First-principles data

r2SCAN run on zinc-blende indium arsenide (F4̄3m), Zr incorporated on the In sublattice, defect charge of +1 finished: d(Zr–As) for the 4 closest As atoms = 2.62 Å
HSE06 run on cubic aluminum arsenide, Zr incorporated on the Al sublattice, defect charge of +1 finished: d(Zr–As) for the 4 closest As atoms = 2.59 Å, radial force constant kr between Zr and each of its 4 nearest As neighbours = 8.3 eV/Å²
r2SCAN run on ZB gallium arsenide, Zr incorporated on the Ga sublattice, defect charge of +1 finished: d(Zr–As) for the 4 closest As atoms = 2.59 Å, radial force constant kr between Zr and each of its 4 nearest As neighbours = 8.3 eV/Å²